According to DFT (r2SCAN), Ni substitution for Ti at the (113) TB of C54 TiSi$_{2}$ (one solute atom per 0.72 nm², with a the shortest axis and c the longest) (remark: not checked against measurements; the fracture surfaces are metastable) has an effect of solute on work of separation, per solute atom, Rice-Wang (positive = cohesion-enhancing, negative = embrittling), ground-state solute site on either fracture surface of -0.49 eV, a segregation-induced change in ideal work of fracture per unit area, solute at its most stable site on either fracture surface of -0.11 J m⁻² and a ΔE$_{seg}$,surf vs substitutional site in bulk TiSi$_{2}$, most stable site on either fracture surface, negative if bound of -2.38 eV.
At the DFT (PBEsol) level, Ti substituting for Mo at the (103)[010] symmetric tilt grain boundary in C11b MoSi2 (one solute atom per 0.99 nm²) (remark: not checked against measurements) shows an effect of solute on work of separation, per solute atom, Rice-Wang (positive = cohesion-enhancing, negative = embrittling), ground-state solute site on either fracture surface of -0.52 eV.
At the RPBE level, F at the Σ27 (115)[1-10] symmetric tilt grain boundary in fcc Cu (one solute atom per 1.00 nm²) (remark: only its sign in r2SCAN was checked against measurements) shows an effect of solute on work of separation, per solute atom, Rice-Wang (positive = cohesion-enhancing, negative = embrittling), ground-state solute site on either fracture surface of -2.35 eV.
According to DFT (PBEsol), Mn_Al at the Σ3 (111)[1-10] STGB in CsCl-type RuAl (one solute atom per 0.62 nm²) (remark: not checked against measurements; the fracture surfaces are metastable) has an effect of solute on work of separation, per solute atom, Rice-Wang (positive = cohesion-enhancing, negative = embrittling), ground-state solute site on either fracture surface of 0.15 eV.
According to RPBE, Ru at the Σ3 (111)[1-10] symmetric tilt grain boundary in bcc W (one solute atom per 0.70 nm²) (remark: only its sign in r2SCAN was checked against measurements) has an effect of solute on work of separation, per solute atom, Rice-Wang (positive = cohesion-enhancing, negative = embrittling), ground-state solute site on either fracture surface of -0.14 eV.
According to r²SCAN+rVV10, substitutional Sb on a Si site at the C54 TiSi$_{2}$(001)/bilayer graphene coincidence interface (one solute atom per 0.59 nm², matched at 1:4 surface cells, rotated by 0.1°, graphene strained by -2.8% and -3.4%, with a the shortest axis and c the longest) (remark: the same calculation in r2SCAN missed its lab check; an idealized interface, with no sites tried inside the graphene; the fracture surfaces are metastable) has a segregation-induced change in the ideal work of separation per solute atom left on the graphene side (Rice-Wang, negative = embrittling) of 3.92 eV and a work-of-separation change per unit area (solute on the graphene free surface after fracture) of 1.07 J m⁻².
At the DFT (r2SCAN) level, N at the coincidence-site-lattice interface Rh(111)/bcc Ta(110) (one solute atom per 0.75 nm², matched at 6:5 surface cells, rotated by 19.5°, Ta strained by -0.4% and -2.4%) (remark: this method missed its lab check; an idealized interface, with no sites tried inside the Ta; the host has moments that may be an artifact; the conductor would break within itself first) shows a Δ(2γ_int) per solute atom in the Rice-Wang model, solute on the Rh fracture surface (negative = embrittling) of 1.54 eV and a change in work of separation per unit area (solute on the Rh fracture surface) of 0.33 J m⁻².
At the DFT (r2SCAN) level, Ta at the coincidence interface of Ir(111) with Ta-terminated WC-type TaN(0001) (one solute atom per 1.02 nm², matched at 16:13 surface cells, rotated by 13.9°, TaN strained by 2.7% and 2.7%) (remark: this method missed its lab check; an idealized interface, with no sites tried inside the TaN; the host has moments that may be an artifact; the conductor would break within itself first) shows a ΔW$_{sep}$ per solute atom (Rice-Wang), solute on the TaN fracture surface, negative for embrittlement of 3.23 eV and a ΔW$_{sep}$/A, solute on the TaN fracture surface of 0.51 J m⁻².
According to DFT (PBEsol), Ag at the Ir(111)/TiN(111) coincidence interface with Ti-terminated TiN (one solute atom per 1.02 nm², matched at 16:13 surface cells, rotated by 13.9°, TiN strained by 0.8% and 0.8%) (remark: the same calculation in r2SCAN missed its lab check; an idealized interface, with no sites tried inside the TiN; the conductor would break within itself first) has a Δ(2γ_int) per solute atom in the Rice-Wang model, solute on the Ir fracture surface (negative = embrittling) of -1.03 eV.
According to RPBE, Ti substituting for Sc at the coincidence interface of Al3Sc(111) with Si-terminated 3C-SiC(111) (one solute atom per 1.16 nm², matched at 4:13 surface cells, rotated by 13.9°, SiC strained by 4.1% and 4.1%) (remark: the same calculation in r2SCAN missed its lab check; an idealized interface, with no sites tried inside the SiC; the conductor would break within itself first) has a ΔW$_{sep}$ per solute atom (Rice-Wang), solute on the Al$_{3}$Sc fracture surface, negative for embrittlement of 0.55 eV.
According to RPBE, Ti substituting for Si at the (111) twin boundary in MnP-type NiSi (one solute atom per 1.14 nm²) (remark: not checked against measurements; the cut leaves faces that lie above the crystal's plain ones) has an effect of solute on work of separation, per solute atom, Rice-Wang (positive = cohesion-enhancing, negative = embrittling), ground-state solute site on either fracture surface of -0.31 eV.
At the DFT (PBEsol) level, Sb at the Mo(110)/TiN(111) coincidence interface with Ti-terminated TiN (one solute atom per 0.98 nm², matched at 14:13 surface cells, rotated by 0.8°, TiN strained by 0.2% and -2.7%) (remark: the same calculation in r2SCAN missed its lab check; an idealized interface, with no sites tried inside the TiN) shows a Δ(2γ_int) per solute atom in the Rice-Wang model, solute on the Mo fracture surface (negative = embrittling) of -1.73 eV.